Calculated properties

water-induced Si-O bond cleavage of the Si(CH2CH2CF3)(OH)2-OSiH3 cluster (low-k film or silane monolayer model) in aqueous solution (microsolvated by 3 additional waters, in pure water, associative channel) was studied in ωB97M-V/SMD//B3LYP-D4 (remark: this method missed its lab check; in ωB97M-V/SMD it lies below a neighboring minimum, so is no barrier from that side), where its Gibbs energy of the first transition state relative to the separated reactants (Si-O forms and 2 H transfers, 25 °C) equals 101.5 kJ/mol and its Gibbs energy of the second transition state relative to the separated reactants (Si-O breaks and H transfer, 25 °C) equals 93.8 kJ/mol.

the aqueous cleavage of the Ge-Ge bond of GeH2-Ge on an edge of a ten-atom cage cut from germanium and capped with H, as on a (100) face (a cluster model of germanium) by water (microsolvated by 3 additional waters, in pure water, direct adduct-free channel) was studied in LC-ωPBE-D3(BJ)/SMD//B3LYP-D4 (remark: this method missed its lab check; no saddle was found, so a constrained structure stands in for it), where its Gibbs energy of the first transition state relative to the separated reactants (Ge-O forms, Ge-Ge breaks and H transfer, 25 °C) equals 189.1 kJ/mol.

Within LC-ωPBE-D3(BJ)/SMD//B3LYP-D4, the aqueous cleavage of the Si-N bond of Si(SiH3)3-NHSiH3 (a cluster model of silicon-rich nitride) by acid hydrolysis with H3O⁺ (3 further explicit waters, etchant at 1 mol/L, associative path) (remark: this method missed its lab check; no saddle was found, so a constrained structure stands in for it) is found to have a Gibbs energy of the first transition state relative to the separated reactants (Si-O forms, 25 °C) of 38.4 kJ/mol.

Within ωB97M-V/C-PCM//B3LYP-D4, Ta–O bond cleavage in TaO(OH)2-OTaO(OH)2 (a cluster model of Ta2O5) by NH3 in aqueous solution (3 additional explicit water molecules, 1 M etchant, pathway in which the metal first binds the incoming group) (remark: this method missed its lab check; includes the metal's uptake of water; the metal may hold too few waters; forms with a further bridge, which can be much lower, were left out) is found to have a Gibbs energy of the first transition state relative to the separated reactants (Ta-N forms and H transfer, 25 °C) of -82.6 kJ/mol and a Gibbs energy of the second transition state relative to the separated reactants (Ta-O breaks, 25 °C) of -73.4 kJ/mol.

Within LC-ωPBE-D3(BJ)/SMD//B3LYP-D4, the Hf-O bond cleavage of cluster Hf(OH)3-OHf(OH)3 (modelling HfO2) by aqueous oxalic acid (3 additional explicit water molecules, 1 M etchant, pathway in which the metal first binds the incoming group) (remark: this method missed its lab check; in ωB97M-V/SMD it lies below a neighboring minimum, so is no barrier from that side; includes the metal's uptake of water; the metal may hold too few waters; forms with a further bridge, which can be much lower, were left out) is found to have a Gibbs energy of the first transition state relative to the separated reactants (Hf-O forms, 25 °C) of -109.1 kJ/mol.

Within ωB97M-V/SMD//B3LYP-D4, water-induced Ge–Ge bond scission in the Ge(GeH3)(OH)F-GeH3 cluster model of germanium in aqueous solution (microsolvated by 3 additional waters, in pure water, associative channel) (remark: this method missed its lab check; in ωB97M-V/SMD it lies below a neighboring minimum, so is no barrier from that side) is found to have a Gibbs energy of the first transition state relative to the separated reactants (Ge-O forms and 2 H transfers, 25 °C) of 68.6 kJ/mol and a Gibbs energy of the third transition state relative to the separated reactants (H transfer, 25 °C) of 128.7 kJ/mol.

Within PBE0-D3(BJ)/SMD//B3LYP-D4, the breaking of the Si-C bond in a cluster model of SiC or SiCO, SiF3-CH2Si(OH)3, by H2O in the aqueous phase (microsolvated by 3 additional waters, in pure water, associative channel) (remark: this method missed its lab check; no saddle was found, so a constrained structure stands in for it) is found to have a Gibbs energy of the first transition state relative to the separated reactants (Si-O forms, 25 °C) of 21.2 kJ/mol.

H3PO4-assisted hydrolysis of the Si–O bond in SiH3-OH in water (3 additional explicit H₂O, etchant at 1 mol L⁻¹, associative reaction path) was studied in ωB97M-V/SMD//B3LYP-D4 (remark: this method missed its lab check; in ωB97M-V/SMD it lies below a neighboring minimum, so is no barrier from that side), where its Gibbs energy of the first transition state relative to the separated reactants (Si-O forms and H transfer, 25 °C) equals 49.4 kJ/mol and its Gibbs energy of the second transition state relative to the separated reactants (Si-O breaks and H transfer, 25 °C) equals 51.7 kJ/mol.